First-principles data

At the LAK + Landauer transport level, the asymmetric 53° grain boundary (12 -10 -2 3)/(-4 -6 10 13) in hcp Ru (remark: the same calculation in r2SCAN missed its lab check) shows a RA of 0.795 fΩ m², a mean R for electrons entering the boundary from the (12 -10 -2 3) grain of 52.2 %, a mean R for electrons entering the boundary from the (-4 -6 10 13) grain of 59.4 % and a G/A (Landauer) of 0.7018 ×10¹⁵ S/m². According to LAK + Landauer transport, the fcc Cu(111) / Sc-terminated C15 Al2Sc(111) junction (stacking listed from the bottom, 4:1 coincidence supercell, up to 2.8% strain, close-packed rows aligned) (remark: the same calculation in r2SCAN missed its lab check on sharp joins of pure metals; an idealized interface) has a RA of 1.48 fΩ m², a mean electron reflectivity seen from the lower Cu of 68.6 %, a R̄ for electrons incident from the upper Al<sub>2</sub>Sc of 34.9 % and a G/A (Landauer) of 0.3494 ×10¹⁵ S/m².